DFT results

Compound	Space group	Case	Functional	Remark	Result
zinc-blende ZnS	F-43m	B atom occupying a S lattice site (B_S)	hybrid DFT (HSE06)	this charge state isn't settled	minimum B–S interatomic distance in charge state +3 1.85 Å; off-center distance of the B dopant, charge state +3 2.30 Å; minimum B–Zn interatomic distance in charge state 0 2.21 Å; off-center distance of the B dopant, charge state 0 0.01 Å; minimum B–Zn interatomic distance in charge state -1 2.05 Å; off-center distance of the B dopant, charge state -1 0.09 Å
galena (lead sulfide)	Fm-3m	B atom occupying a Pb lattice site (B_Pb)	hybrid DFT (HSE06)	-	minimum B–S interatomic distance in charge state +1 1.82 Å; off-center distance of the B dopant, charge state +1 1.41 Å